{"compound": "O vacancy near the amorphous HfO2/amorphous In3GaZn2O8 interface", "system": "6.3 Å into the amorphous In3GaZn2O8 from interface 2, total charge 0, reaction: the O vacancy + H2 → 2 H on its cations", "method": "RPBE", "remark": "one path at one site in one model; may include a change elsewhere in the stack; not checked against measurements", "EIS relative to neutral site + H2(g) [eV]": 0.82, "relative energy of the transition state (zero: separated neutral site and H2 gas molecule) [eV]": 1.54, "final-state energy relative to the isolated neutral site and gas-phase H2 [eV]": 0.69}
{"compound": "O vacancy near the interface of nitrided SiO2 on Si(001)", "system": "1.1 Å into the Si from interface 1, total charge 0, reaction: Si-Si + H2 → Si-H + H-Si", "method": "r²SCAN", "remark": "one path at one site in one model; not checked against measurements", "EIS relative to neutral site + H2(g) [eV]": 0.55, "relative energy of the transition state (zero: separated neutral site and H2 gas molecule) [eV]": 2.36, "final-state energy relative to the isolated neutral site and gas-phase H2 [eV]": 0.75}